Computed values

crystal  symmetry  case  theory  remark  result
zirconium trialuminide  Pm-3m, No. 221  Al self-interstitial (Alᵢ), Al-Al split interstitial at an Al site, axis close to ⟨001⟩  RPBE + dilute-defect thermodynamics  not checked against measurements  Arrhenius formation energy at 300 °C at exact stoichiometry 3.21 eV; effective formation energy at 300 °C with 0.2 at.% excess Al 3.01 eV; effective formation energy at 300 °C with 0.2 at.% excess Zr 3.40 eV
isolated system of one neutral neon atom and one neutral tellurium atom  -  lowest state found, referenced to the free atoms  scalar-relativistic r²SCAN  not checked against measurements  E_int at R = 3 Å 0.056 eV; E_int at R = 3.25 Å 0.013 eV
Fe₂P-type Pd₂Si(10-10), Pd termination, smooth bare surface  -  (Si) subsurface layer 0.34 Å below the top layer as cut, p(1×1) cell  r²SCAN + Boltzmann transport  this method missed its lab check on pure metals  diffusivity of surface scattering, 1 - p (0 if perfectly specular) 0.372; direction-averaged (ρ − ρ_bulk)·d per surface of a thick film 11.40 μΩ cm nm; excess resistivity × film thickness per surface, thick-film limit, for current flow along [0001] 6.06 μΩ cm nm; excess resistivity × film thickness per surface, thick-film limit, for current flow along [1-210] 16.69 μΩ cm nm; diffuse fraction (1 − p) for the unrelaxed atomic positions, 0 for mirror-like reflection 0.355; resistivity increase due to surface scattering times film thickness, per surface, for thick films with specularity set to zero 30.64 μΩ cm nm
silver  Fm-3m, No. 225  free-standing wire, 1.51 nm across and running along [110],, 30 atoms/cell  PBEsol on rescaled r²SCAN geometries  this method missed its lab check on elements' work functions  WF 4.45 eV